atomic F adsorbed on α-cristobalite SiO2(101) with 4.9 NH2 per nm², coverage 0.61 per nm²; r²SCAN+rVV10 (remark: not checked against measurements; the surface is metastable, as it has a lower form; at best metastable, as a reacted form is lower in r2SCAN+rVV10); binding energy to the surface (negative if bound) -1.80 eV; adsorption energy relative to ½ F2 -0.93 eV